First-principles data

Task: estimate the r2SCAN meta-GGA result for a Ga atom (bonded to 4 O; 3.72 Å from the defect) at an O vacancy holding one H (charge -1; as H on metal; the missing O was bonded to 1 In, 1 Ga and 1 Zn; nearest metals In at 2.0 Å, Zn at 2.0 Å, Ga at 2.0 Å, Ga at 3.0 Å and Zn at 3.7 Å) in amorphous InGaZnO4 of low density (4.75 g/cm³) (remark: not checked against measurements; a learned potential made the glass; it may ionize in a larger cell; metals trap two of the electrons, and in HSE06 such forms are almost never as stable as charge +1; without the cell's charged background, about 0.2 eV higher per unit of positive charge; with the core hole its sign may differ).
Answer: initial-state ΔBE(Ga 1s) vs. the Ga mean in the defect-free film -0.14 eV and Ga 1s binding energy shift without final-state effects, relative to the same atom in the absence of the defect 0.01 eV

Task: estimate the r2SCAN meta-GGA result for a Ga atom (bonded to 5 O; 2.37 Å from the defect) at an O vacancy (charge +2; the missing O was bonded to 3 Ga; nearest metals Ga at 1.8 Å, Ga at 2.2 Å, Ga at 2.4 Å, Ga at 2.4 Å and Ga at 3.2 Å) in amorphous Ga2O3 (remark: not checked against measurements; a learned potential made the glass; includes a lasting rearrangement of the glass; without the cell's charged background, about 0.2 eV higher per unit of positive charge; with the core hole its sign may differ).
Answer: initial-state ΔBE(Ga 1s) vs. the Ga mean in the defect-free film 0.52 eV and Ga 1s binding energy shift without final-state effects, relative to the same atom in the absence of the defect 0.31 eV